bare amorphous InGaZnO4, recoil ejection of O from the surface, O bonded to 2 Ga atoms of the slab and 0.38 Å lower than the highest atom, initial velocity along the outward normal, 1.16 nm² supercell, T = 0 K
functional: r2SCAN molecular dynamics
remark: not checked against measurements; a learned potential made the glass
outward kinetic energy left to the O once it has escaped (estimated after a recoil of 7.416 eV): 0.57 eV
outward kinetic energy left to the O once it has escaped (estimated after a recoil of 9.022 eV): 2.40 eV

W(110), with half a layer of O in threefold hollows (2×1), recoil ejection of O from the surface, kick 50° from the outward normal at a random open azimuth to the O atom, which has 3 O-W bonds to the surface and is outermost, 1.13 nm² cell at 0 K
functional: r2SCAN molecular dynamics
remark: not checked against measurements
outward kinetic energy left to the O once it has escaped (estimated after a recoil of 9.075 eV): 0.44 eV
outward kinetic energy left to the O once it has escaped (estimated after a recoil of 9.936 eV): 0.85 eV
outward kinetic energy left to the O once it has escaped (estimated after a recoil of 16.56 eV): 3.88 eV

hydroxylated monoclinic HfO2 (-111) with terminal and bridging OH densities of 2.3 and 2.3 nm⁻², recoil ejection of O from the surface, O bonded to 3 Hf atoms of the slab and 1.75 Å lower than the highest atom, initial velocity along the outward normal, 1.31 nm² supercell, T = 0 K
functional: r2SCAN molecular dynamics
remark: not checked against measurements
outward kinetic energy left to the O once it has escaped (estimated after a recoil of 10.97 eV): 0.58 eV
outward kinetic energy left to the O once it has escaped (estimated after a recoil of 13.84 eV): 3.51 eV